Calculated properties

SrBiNO2 [I4/mcm] | LDA | mean atomic volume: 14.8 Å3/atom